Simulation summary

Q: What does DFT-r2SCAN give for NiSi (MnP-type), (111) twin boundary, Ti on Ni site (solute on the Ni site 2.5 Å away from the interface plane, boundary area of 1.14 nm² per solute atom) (remark: not checked against measurements)?
A: The segregation energy from a substitutional site in bulk NiSi (negative if bound) is -0.43 eV.